Within r2SCAN, AlAs (F-43m) with Te on 6.25% of the As sites (1.4×10²¹ cm⁻³) (periodic array of neutral dopants, at the undoped r2SCAN lattice, no spin-orbit coupling) (remark: the same calculation in HSE06 missed its lab check) is found to have a calculated shift in bandgap energy from the undoped to the doped crystal (host-like band edges) of 0.007 eV.